Calculated properties

formula; symmetry; system; functional; result
ordered Ga₀.₅Al₀.₅BN₂; Cm; under biaxial strain of -2% in the (100) plane; r²SCAN; "longest center-to-vertex distance in the Ga coordination polyhedron 1.906 Å; out-of-plane strain normal to (100) 0.999 %"
KNaPdH4; I-4m2; -; GGA-PBE; calculated direct band gap 2.310 eV